amorphous HfO₂ surface with an OH density of 6.7 nm⁻², reaction [C7H8N]* + HfCl4 → Cl* + [C7H8N]HfCl3 at a full inhibitor layer of p-toluidine (bound by toluidine + OH* → C7H8N* + H2O; 4.2 per nm²), 1.19 nm² surface unit cell, gas-phase pressure of 10 Pa / transition-state theory on ωB97M-V//r2SCAN+rVV10 (remark: not checked against measurements; an unconfirmed saddle; one patch of a glass that a learned potential made; with estimated vibrations) / Arrhenius activation energy of the reaction from the adsorbed state (250 °C): 1.04 eV / log10 of the rate constant of the reaction from the adsorbed state in s⁻¹ (250 °C): 1.1 / log10 of the reverse rate constant in s⁻¹ (250 °C): 4.5 / log10 of the reaction probability per collision (250 °C): -12.2
bare W(110), reaction Hf(MeCp)2Me2 → C14H19Hf* + H* (by C-H scission; Hf(MeCp)2Me2 = dimethylbis(methylcyclopentadienyl)hafnium) at a full inhibitor layer of acetylacetone (enol) (bound by Hacac → C5H7O2* + ½ H2; 2.7 per nm²), less one molecule per cell,, 1.48 nm² cell, gas at 10 Pa / transition-state theory on r2SCAN+rVV10 (remark: not checked against measurements; with estimated vibrations) / Arrhenius activation energy of the reaction from the adsorbed state (250 °C): 0.96 eV / log10 of the prefactor of the reaction from the adsorbed state in s⁻¹ (250 °C): 13.1 / log10 of the rate constant of the reaction from the adsorbed state in s⁻¹ (250 °C): 3.9 / log10 of the reverse rate constant in s⁻¹ (250 °C): 2.2 / log10 of the reaction probability per collision (250 °C): 0.0
bare Cu(111), reaction Ru(EtCp)2 → C14H17Ru* + H* (by C-H scission; Ru(EtCp)2 = bis(ethylcyclopentadienyl)ruthenium) at a full inhibitor layer of octylphosphonic acid (bound by OctPO3H2 → PC8H18O3* + ½ H2; 5.4 per nm²), 1.48 nm² cell, gas at 10 Pa / transition-state theory on rev-vdW-DF2//r2SCAN+rVV10 (remark: not checked against measurements; a surface atom is drawn up, over an unknown barrier; from a constrained structure, not a true saddle; the inhibitors move aside, over an unknown barrier; with estimated vibrations) / Arrhenius activation energy of the reaction from the adsorbed state (250 °C): 6.72 eV / log10 of the rate constant of the reaction from the adsorbed state in s⁻¹ (250 °C): -50.9 / log10 of the reaction probability per collision (250 °C): -66.2
pristine (100) surface of TiN, reaction MoCl5 → MoCl4* + Cl* at a full inhibitor layer of p-toluidine (bound by toluidine → C7H8N* + ½ H2; 5.6 per nm²), 1.78 nm² surface unit cell, gas-phase pressure of 10 Pa / transition-state theory on r2SCAN+rVV10 (remark: not checked against measurements; from a constrained structure, not a true saddle; the adsorbed precursor is ionized, so this holds only at about one per cell; the top may be a constrained point on the way into the layer; with estimated vibrations) / Arrhenius activation energy of the reaction from the adsorbed state (400 °C): 7.09 eV / log10 of the prefactor of the reaction from the adsorbed state in s⁻¹ (400 °C): 10.8 / log10 of the rate constant of the reaction from the adsorbed state in s⁻¹ (400 °C): -42.3
methylated amorphous SiO2 (a model of SiOCH), with 2.8 Si-CH3 and 1.4 OH per nm², carrying the product of O-H* + Mo(PhEt)2 → O-Mo(PhEt)(PhEt·H)*, reaction Mo(PhEt)(PhEt·H)* + H2 → MoH(PhEt)* + PhEt·H2, 1.45 nm² surface unit cell, gas-phase pressure of 10 Pa / transition-state theory on rev-vdW-DF2//r2SCAN+rVV10 (remark: not checked against measurements; a lower path may exist; one patch of a glass that a learned potential made; the precursor's own reaction is doubtful; the slab may have a lower form) / Arrhenius activation energy of the reaction from the adsorbed state (250 °C): 0.88 eV / log10 of the rate constant of the reaction from the adsorbed state in s⁻¹ (250 °C): 1.8 / log10 of the reverse rate constant in s⁻¹ (250 °C): 11.3 / log10 of the reaction probability per collision (250 °C): -11.3
Ru(0001) surface covered by a quarter monolayer of oxygen on hcp sites in a (2×2) pattern, reaction Hf(NMe2)4 → C8H23HfN4* + H* (by C-H scission, on the surface's metal atoms; Hf(NMe2)4 = tetrakis(dimethylamido)hafnium) at a full inhibitor layer of aniline (bound by aniline → C6H6N* + ½ H2; 4.0 per nm²), 1.76 nm² surface unit cell, gas-phase pressure of 10 Pa / transition-state theory on r2SCAN+rVV10 (remark: not checked against measurements; with estimated vibrations) / Arrhenius activation energy of the reaction from the adsorbed state (250 °C): 1.41 eV / log10 of the prefactor of the reaction from the adsorbed state in s⁻¹ (250 °C): 9.7 / log10 of the rate constant of the reaction from the adsorbed state in s⁻¹ (250 °C): -3.8 / log10 of the reaction probability per collision (250 °C): -17.1